First-principles data

1. HCOF-loss channel of (H3C)3Si–OCHF2: CCSD(T) (PySCF, basis: def2-TZVPD, threshold: 0.0001) barrier 1.548 eV
2. reaction of HF with the F2Si unit of an H-terminated Si2O2 ring: CCSD(T) (PySCF, jul-cc-pV(D+d)Z) barrier 0.441 eV, reaction energy -1.566 eV
3. the reaction of HF with H2Si in an H-capped Si3O3 ring: CCSD(T) (PySCF, jul-cc-pV(D+d)Z) barrier 0.673 eV
4. F(H3SiO)2Si-OSiH3 reacting with HF + H2O: ωB97M-V (Psi4) barrier 0.065 eV
5. the reaction of HF with (H3SiO)3Si-OH: CCSD(T) at the basis limit barrier 0.851 eV, reaction energy -0.431 eV
6. reaction of H3Si-OCH3 with one HF molecule: CCSD(T) (PySCF, basis: def2-TZVPD) barrier 0.724 eV
7. CF3COF leaving F3Si-OCF2CF3: CCSD(T) at the basis limit barrier 1.450 eV, reaction energy -0.185 eV